Calculated properties

Calculations on the band of the symmetric N-H stretch of hydrogen-bonded NH2 bonded to Si (one mode per cell) at the reacting site after the step N-H* + Ru(EtCp)(dmpd) → N-Ru(EtCp)* + Hdmpd (dmpd = 2,4-dimethylpentadienyl) on β-Si3N4(0001) with 6.0 NH2/nm² and 6.0 NH/nm² (1.5 nm² per periodic cell) with rev-vdW-DF2 (remark: not checked against measurements; the product may have lower forms) yield an infrared intensity (per cell, field normal to the surface) of 25 km/mol.

Calculations on the band of the C-C stretch of CH3 bonded to C (mixed with the rock of CH3 bonded to C; the highest in wavenumber of 3 such; one mode per cell) at the reacting site after the step Si-H* + Hf(NEtMe)4 → Si-Hf(NEtMe)3* + HNEtMe on 2×1-reconstructed (100) face of silicon with one hydrogen atom chemisorbed on every dimer atom (1.2 nm² per periodic cell) with DFT (PBEsol) (remark: not checked against measurements; the product may have lower forms; rough, from few k-points) yield an infrared intensity (per cell, summed over both in-plane directions) of 3.2 km/mol.

Calculations on the band of the torsion of OH bonded to Si (the lower in wavenumber of 2 such; one mode per cell) at the reacting site after the step O-SiMe3* + SiH2(NEt2)2 → O-SiH2(NEt2)* + SiMe3(NEt2) (earlier: SiMe3(NMe2) binds at O-H and loses NMe2 as HNMe2) on α-cristobalite SiO2(101) surface with 4.9 single silanol groups per nm² (1.6 nm² per periodic cell) with rev-vdW-DF2 (remark: not checked against measurements; the product may have lower forms) yield an infrared intensity (per cell, field normal to the surface) of 1.2 km/mol.

Calculations on the band of the symmetric Si-O stretch of O bonded to Ga and Si (mixed with the Ga-O stretch of O bonded to Ga and Si; one mode per cell) at the reacting site after the step O-H* + O-SiH2(NHtBu)* → (O)2SiH2* + tBuNH2 (earlier: SiH2(NHtBu)2 binds at O-H and loses NHtBu as tBuNH2) on amorphous InGaZnO4 with 6.9 OH/nm² (1.2 nm² per periodic cell) with r2SCAN+rVV10 (remark: not checked against measurements; one small patch, and a learned potential made the glass; the product may have lower forms) yield an infrared intensity (per cell, field normal to the surface) of 58 km/mol.